Compound; Case; Theory; Remark; Cu-Cu bond length (min) [Å]; Longest Cu-Cu bond distance [Å]; Distance from surface Cu to the bonded Br atom of the adsorbate [Å]
bare (111)-oriented copper surface; "surface Cu atom (bonded to 9 Cu, and to Br of the adsorbate; level with the adsorbate-free surface's top heavy atom; one of 10 alike) beside reacted SnBr4 (split into Br2Sn (on Cu) and 2 × Br (on Cu)), adsorbed at an areal density of 1.14/nm²"; r2SCAN+rVV10; other products may be lower; 2.48; 2.54; 2.49